Simulation summary

Formula	Symmetry	Case	Method	Remark	Result
ordered Mg0.5Zn0.5O	Pmc21	substitutional carbon on the magnesium site, alloy with ordered site occupancies	r2SCAN with HSE06 band edges	a further charge may be stable; a charge may not be stable	highest stable charge q 2 e; q_min (lowest stable charge state) 0.00 e
wurtzite CdS	P63mc	substitutional potassium on the cadmium site	DD-RSH-CAM	a further charge may be stable; this method missed its lab check	highest stable charge q 2 e; q_min (lowest stable charge state) -1 e
B4C	Cm	manganese interstitial defect	HSE06	a lower state may be missing; this method missed its lab check	highest stable charge q 2 e; q_min (lowest stable charge state) -2 e
ordered GeSe0.75S0.25	P-1	substitutional rhenium on the germanium site, ordered alloy, Wyckoff 2i, site coordination 1 S + 2 Se, d_avg = 2.53 Å	HSE06	-	highest stable charge q 1 e; q_min (lowest stable charge state) -1 e
tetragonal PbTiO3	P4mm	substitutional phosphorus on the oxygen site, 2c Wyckoff site, 2 Ti neighbors, mean distance 1.97 Å	r2SCAN with HSE06 band edges	this method missed its lab check	highest stable charge q 7 e; q_min (lowest stable charge state) -1 e
α-MoTe2	-	titanium interstitial defect	HSE06	a lower state may be missing; a charge may not be stable; this method missed its lab check	highest stable charge q 2 e; q_min (lowest stable charge state) -2 e
Al2SbAs	P-4m2	Li on Al's site, an ordered alloy	HSE06	a further charge may be stable	highest stable charge q 0.00 e; q_min (lowest stable charge state) -2 e
Bi3SbTe6	R-3m	P on Te's site, an ordered alloy, on the 6c site with 3 Bi neighbours at a mean 3.07 Å	r2SCAN+rVV10 with HSE06 band edges	this method missed its lab check	highest stable charge q 0.00 e; q_min (lowest stable charge state) -1 e
Ta3N5	Cmcm	interstitial Pt	HSE06	a lower state may be missing; a further charge may be stable; a charge may not be stable; this method missed its lab check	highest stable charge q 4 e
ordered Mg0.5Zn0.5Se	P-4m2	substitutional tantalum on the zinc site, alloy with ordered site occupancies	r2SCAN+rVV10 with HSE06 band edges	-	highest stable charge q 3 e
rhombohedral Bi2Te3	R-3m	Ba on Bi's site	r2SCAN+rVV10 with HSE06 band edges	this method missed its lab check	highest stable charge q 0.00 e; q_min (lowest stable charge state) -1 e
rhombohedral LaAlO3	-	substitutional zirconium on the lanthanum site	r2SCAN with HSE06 band edges	this method missed its lab check	highest stable charge q 1 e
zinc blende ZnS	-	substitutional gold on the zinc site	r2SCAN with HSE06 band edges	this method missed its lab check	highest stable charge q 1 e; q_min (lowest stable charge state) -1 e
MgAl2O4 spinel	Fd-3m	interstitial Li	HSE06	a lower state may be missing; this method missed its lab check	highest stable charge q 1 e; q_min (lowest stable charge state) 0.00 e
BiSbTe3	P2/m	substitutional silicon on the tellurium site, ordered alloy, 2n site, 1 Sb + 2 Bi nearest neighbours at a mean 3.04 Å	r2SCAN+rVV10 with HSE06 band edges	a further charge may be stable; this method missed its lab check	highest stable charge q 0.00 e; q_min (lowest stable charge state) -2 e
AlSb	-	platinum interstitial defect	DD-RSH-CAM	a lower state may be missing; a charge may not be stable; a further charge may be stable; this method missed its lab check	highest stable charge q 0.00 e; q_min (lowest stable charge state) -2 e
luzonite Ga3AlAs4	P-43m	Li on Al's site, an ordered alloy	r2SCAN with HSE06 band edges	a further charge may be stable	highest stable charge q -1 e; q_min (lowest stable charge state) -2 e
cubic Sc2O3	Ia-3	molybdenum interstitial defect	HSE06	a lower state may be missing; a further charge may be stable; this method missed its lab check	highest stable charge q 6 e; q_min (lowest stable charge state) 0.00 e
Ga7AlAs8	F-43m	Sr on Ga's site, an ordered alloy, on the 24g site with 4 As neighbours at a mean 2.46 Å	HSE06	a further charge may be stable; not checked against measurements	highest stable charge q 0.00 e; q_min (lowest stable charge state) -1 e
ordered Hf0.5Zr0.5O2	P-1	substitutional cadmium on the zirconium site, alloy with ordered site occupancies	DD-RSH-CAM	a further charge may be stable	highest stable charge q 1 e; q_min (lowest stable charge state) -2 e
InAlP2	P-4m2	interstitial Ag	HSE06	a lower state may be missing; a charge may not be stable; a further charge may be stable; this method missed its lab check	highest stable charge q 1 e; q_min (lowest stable charge state) -1 e
ZnTe	-	substitutional niobium on the zinc site	r2SCAN+rVV10 with HSE06 band edges	-	highest stable charge q 1 e
rutile MgF2	P42/mnm	substitutional niobium on the magnesium site	r2SCAN with HSE06 band edges	a further charge may be stable	highest stable charge q 3 e; q_min (lowest stable charge state) 0.00 e